DFT results

crystal  symmetry  case  method  remark  result
TiCoCuAl  P4mm  -  PW91  -  density of states within about 0.2 eV of the Fermi level 0.680 states/eV per atom; mean Fermi velocity 2.965 10⁵ m/s; Drude plasma energy (mean over directions) 4.191 eV; Drude plasma energy (in the basal plane) 4.432 eV; Drude plasma energy (along c) 3.660 eV; resistivity times mean free path, ρλ (mean over directions) 11.09 10⁻¹⁶ Ω m²
TiAu<sub>2</sub>Al  #225  on the lattice of ScAu2Al  GGA-PBEsol  -  density of states within about 0.2 eV of the Fermi level 0.613 states/eV per atom
Nb<sub>3</sub>Ga  #223  on the lattice of Mo3Ga  GGA-PBEsol  -  density of states within about 0.2 eV of the Fermi level 1.164 states/eV per atom
cubic TaC  -  -  SCAN  -  density of states within about 0.2 eV of the Fermi level 0.301 states/eV per atom; mean Fermi velocity 10.03 10⁵ m/s
PdSiGe  #119  on the lattice of PdPtGe  GGA-PBE  -  density of states within about 0.2 eV of the Fermi level 0.421 states/eV per atom; mean Fermi velocity 6.167 10⁵ m/s
NbAl<sub>2</sub>Ir  #123  -  GGA-PBE  -  density of states within about 0.2 eV of the Fermi level 0.560 states/eV per atom; mean Fermi velocity 4.790 10⁵ m/s
NaTaAs<sub>2</sub>  #166  -  BLYP  -  density of states within about 0.2 eV of the Fermi level 0.354 states/eV per atom; mean Fermi velocity 5.023 10⁵ m/s
TaHf<sub>2</sub>C<sub>3</sub>  #164  -  GGA-PBEsol  -  density of states within about 0.2 eV of the Fermi level 0.234 states/eV per atom; shear modulus (Hill average) 213.7 GPa; Young's modulus (Hill average) 511.3 GPa; elastic constant C11 557.1 GPa; elastic constant C12 132.7 GPa; elastic constant C13 152.8 GPa
Cu3Au-type HfRh<sub>3</sub>  -  -  GGA-PBE  -  density of states within about 0.2 eV of the Fermi level 0.923 states/eV per atom; mean Fermi velocity 4.144 10⁵ m/s
antiperovskite Ti3InC  Pm-3m  -  GGA-PBEsol  -  density of states within about 0.2 eV of the Fermi level 0.672 states/eV per atom; shear modulus (Hill average) 99.92 GPa; Young's modulus (Hill average) 247.8 GPa; elastic constant C11 319.9 GPa; elastic constant C12 78.55 GPa; elastic constant C44 88.06 GPa
CdSe  #225  -  vdW-DF-C09  doubtful  density of states within about 0.2 eV of the Fermi level 0.164 states/eV per atom
CSi<sub>3</sub>  #42  -  GGA-PBE  -  density of states within about 0.2 eV of the Fermi level 0.259 states/eV per atom; mean Fermi velocity 6.366 10⁵ m/s